r²SCAN+rVV10 predicts that a fcc Cu(111)/orthorhombic Cd2GeAs4(100) junction, fit 4 has a shortest distance across of 2.31 Å and an interface dipole of 0.196 eV.
r²SCAN+rVV10 gives a hexagonal Ti2InN(0001)/cubic AlP(110) junction a shortest distance across of 2.48 Å and an interface dipole of 0.572 eV.
r²SCAN+rVV10 gives a fcc Al(100)/tetragonal Rb2HgO2(001) junction a shortest distance across of 4.11 Å and an interface dipole of 1.56 eV.
r²SCAN+rVV10 predicts that a cubic LaS(100)/α-SeO2(100) junction has a shortest distance across of 2.22 Å and an interface dipole of -3.41 eV.
r²SCAN+rVV10 gives a hexagonal Ti(0001)/fluorite CaF2(111) junction a shortest distance across of 2.11 Å and an interface dipole of 2.42 eV.
r²SCAN+rVV10 predicts that a fcc Al(110)/orthorhombic Ba3P4(010) junction has a shortest distance across of 2.40 Å and an interface dipole of 1.36 eV.
r²SCAN+rVV10 gives a cubic ScAl3(100)/tetragonal NiF2(100) junction a shortest distance across of 1.90 Å and an interface dipole of -2.33 eV.
r²SCAN+rVV10 predicts that a cubic C(110)/cubic CdS(110) junction has a shortest distance across of 1.85 Å.
r²SCAN+rVV10 gives a hexagonal AuSn(10-10)/hexagonal MoS2(0001) junction a shortest distance across of 2.82 Å and an interface dipole of -0.368 eV.
r²SCAN+rVV10 gives a fcc Pt(111)/hexagonal CdS(0001)A junction a shortest distance across of 2.23 Å and an interface dipole of 0.139 eV.
r²SCAN+rVV10 gives a hexagonal Pt2B(0001)/monoclinic ScAl3N4(010) [wurtzite (11-20)] junction, fit 2 a shortest distance across of 2.07 Å and an interface dipole of 1.73 eV.
r²SCAN+rVV10 predicts that P63/mmc NbSe2(0001) on R-3m Bi2Te3(0001) has a shortest distance across of 3.49 Å and an interface dipole of 0.501 eV.
r²SCAN+rVV10 gives Pnma Pt3Ge2(001) on Fm-3m PbS(111) a shortest distance across of 2.22 Å and an interface dipole of 1.05 eV.
r²SCAN+rVV10 predicts that P63/mmc Li3As(0001) on Fd-3m Si(111) has a shortest distance across of 2.44 Å.
r²SCAN+rVV10 predicts that a monoclinic ZrTe3(10-1)/rhombohedral Bi2Te3(0001) junction has a shortest distance across of 3.53 Å and an interface dipole of 0.0624 eV.
r²SCAN+rVV10 predicts that a cubic TiN(100)/α-CdP2(100) junction has a shortest distance across of 2.46 Å and an interface dipole of -0.802 eV.
r²SCAN+rVV10 predicts that a rock-salt NdS(100)/rhombohedral RbLuSe2(10-11) junction has a shortest distance across of 3.05 Å and an interface dipole of 0.565 eV.
r²SCAN+rVV10 predicts that P-6m2 WC(10-10) on I4/mcm SrS2(112) has a shortest distance across of 1.78 Å and an interface dipole of 2.35 eV.
r²SCAN+rVV10 gives a rutile RuO2(110)/tetragonal Ag2BaGeS4(001) junction a shortest distance across of 1.80 Å and an interface dipole of 0.484 eV.
r²SCAN+rVV10 predicts that a cubic ScAl3(100)/orthorhombic GeF2(011) junction has a shortest distance across of 1.70 Å and an interface dipole of -0.0714 eV.
r²SCAN+rVV10 predicts that a trigonal Ta2C(01-11)/fergusonite PrNbO4(010) junction has a shortest distance across of 2.02 Å and an interface dipole of 1.07 eV.
r²SCAN+rVV10 predicts that a fcc Au(110)/α-Nd2S3(101) junction has a shortest distance across of 2.44 Å and an interface dipole of 0.944 eV.
r²SCAN+rVV10 predicts that a fcc Ag(100)/trirutile MgSb2O6(100) junction has a shortest distance across of 2.22 Å and an interface dipole of -2.23 eV.
r²SCAN+rVV10 gives P63/mmc Mg(10-10) on P-62m NaO(0001) a shortest distance across of 1.93 Å and an interface dipole of 2.08 eV.